{"compound": "Cr at the (21-31) twin boundary in hcp Ru", "system": "one solute atom per 0.93 nm²", "method": "RPBE", "remark": "the same calculation in r2SCAN missed its lab check", "lowest segregation energy, referenced to a substitutional site in bulk Ru (negative values favour segregation) [eV]": -0.35}